DFT results

Task: estimate the r2SCAN result for a neutral Si vacancy in SiGe (space group P3m1) (36-atom cell) (remark: doubtful: the moment doesn't fit the electron count, so bands are partly filled on this k-mesh).
Answer: total spin magnetic moment of the cell 0.500 μ_B and largest local magnetic moment (spin contribution) 0.136 μ_B

Task: estimate the SevenNet-0 (machine-learned potential) result for a neutral Se vacancy in AlTlSSe (space group R3m, no. 160) (28-atom cell, from the pure elements).
Answer: formation energy E_f 0.74 eV